Computed values

arsenic dangling bond with two Ga and one In back-bond neighbors near the interface between Al2O3 and In0.5Ga0.5As(110), 1.1 Å into the In0.5Ga0.5As from interface 2, the lower (110) face of In0.5Ga0.5As against Al2O3, total charge +1, reaction: As-H → bare As + H in a nearby bond by r2SCAN (remark: one path at one site in one model; the products have a lower arrangement; only H's modes are counted; not checked against measurements) => ZPE correction to the forward barrier (H) -0.110 eV, ZPE correction to E_a,fwd with D in place of H -0.078 eV, ΔE_ZPE,rev (H) -0.086 eV, ΔZPE of the reverse barrier with deuterium -0.061 eV, ZPE correction to the reaction energy (H) -0.024 eV, reaction-energy shift from zero-point motion for ²H -0.017 eV
gaseous BeCl, name: beryllium monochloride by binary-encounter-Bethe (BEB) theory on G0W0 levels//ωB97X-D3(BJ) (remark: not checked against measurements) => energy of the electron-impact ionisation cross-section maximum 60 eV
Zr_Mg + V_Mg co-doped rocksalt MgO (2 and 2 per 16 f.u.), most stable configuration found, cell and ions fully relaxed, C2/m symmetry by r2SCAN+rVV10 (remark: not checked against measurements) => calculated electronic band gap 4.4 eV
formation of H2SO4 and SiH(OH)(GeH3)2 from S(O)2(OH)(OOH) and SiH2(GeH3)2 in aqueous solution, 1 M undissociated species in pure water, implicit solvent only by PBE0-D3(BJ)/SMD//B3LYP-D4 (remark: checked against only a few measurements) => Gibbs free energy of reaction at 25 °C -417.5 kJ/mol
5-atom Zn cluster on α-SiO2(101) (cristobalite) with a surface F density of 4.9 nm⁻², most stable cluster geometry obtained, surface reaction not included by PBEsol (remark: the same calculation in r2SCAN+rVV10 missed its lab check; a larger cell may hold a lower, longer shape) => −E_form per atom of the adsorbed cluster, relative to isolated adatoms (positive = stable) 0.36 eV, detachment energy of one atom to an isolated adatom 0.33 eV, formation energy per atom with respect to bulk metal 1.19 eV, cohesive energy per atom of the adsorbed cluster, including its bonding to the surface, vs. free atoms (positive = bound) 0.40 eV, E_frag (3 + 2 atoms, fragments adsorbed) 1.17 eV
bare ZnO(10-10) in the wurtzite structure, ordered monolayer of the carboxylic acid C12H24O3 (R-COOH → RCOO* + H*, R = 11-hydroxyundecyl, H* on a surface anion), areal density 4.47 nm⁻², 3-molecule supercell by optB88-vdW on rev-vdW-DF2 geometries (remark: this kind of calculation missed its lab check; such changes were mostly too negative) => coating-induced vacuum level shift without band bending -0.88 eV
ordered In0.75Al0.25As (P-43m), Ag_{i} center, ordered alloy, elemental reference states for all atomic chemical potentials by HSE06 (remark: a lower state may be missing; not checked against measurements) => formation energy (E_F = E_g/2) 1.08 eV, defect charge state q (E_F at midgap) 1 e, E_form at the VBM (q = +1) 0.56 eV
Zn2SnO4 (P4122):Ti_Zn 6.25%, 1.5×10²¹ cm⁻³, neutral impurity under periodic boundary conditions, site surrounded by 6 O, site-symmetry group 2, cell held at the undoped r2SCAN lattice, without spin-orbit coupling by HSE06 on r2SCAN geometries (remark: not checked against measurements) => calculated average energy above E_v of the dopant-induced gap band in the majority-spin channel 2.53 eV, calculated energy of the in-gap impurity band bottom in the majority-spin channel with respect to the valence band edge 2.51 eV, calculated majority-spin in-gap impurity band maximum above the valence band edge 2.54 eV, filling fraction of the dopant-induced majority-spin band in the gap 100 %, Ti-projected weight of the in-gap impurity band (majority spin) 86 %, weight of the majority-spin in-gap impurity band on the neighbors of Ti 7 %
wurtzite AlN (P63mc), (Ca_{Al} + Zr_{Al}) complex, charge -1, spin 1/2, about Cs symmetry, nucleus: N with 2 Al at 1.81 Å, 1 Zr at 2.09 Å and 1 Ca at 2.21 Å, 2.09 Å from the atom with the most spin by r2SCAN on HSE06 geometries => ¹⁴N NQCC -1.05 MHz, spin density integrated over the atom's Voronoi cell 0.049 electrons
V_O near the Al2O3/Ge(001) interface, Al2O3 on the top face of Ge(001), site bonded to 3 Al in the amorphous Al2O3, 6.0 Å from interface 1 by r2SCAN (remark: one site in one model; includes a wider rearrangement of the stack; not converged with the cell's size; a lower structure may be missing; the same calculation in HSE06 missed its lab check) => U_eff = E(q+1) + E(q−1) − 2E(q) at q = +1 -2.14 eV
the reaction RhH(CO)4* → RhH(CO)3* + CO* on Rh(111) precovered with 6.0 NH per nm², 1.01 nm² cell by RPBE//rev-vdW-DF2 (remark: no saddle, as the path falls straight to the products; the top lies below the separated reactants or products) => maximum energy along the proposed reaction path, relative to the gas-phase reactant -0.88 eV
a-InGaZnO (In:Ga:Zn = 2:1:1), Zn atom (bonded to 4 O; 3.89 Å from the defect) at an O vacancy (charge +2; the missing O was bonded to 1 In, 2 Ga and 1 Zn; nearest metals Ga at 2.1 Å, Ga at 2.3 Å, In at 2.7 Å, Ga at 3.0 Å and Zn at 3.0 Å) by r2SCAN (remark: such values missed their lab check; a learned potential made the glass; includes a lasting rearrangement of the glass) => C_Q (e²qQ/h) of ⁶⁷Zn 20.8 MHz, quadrupole asymmetry parameter η 0.58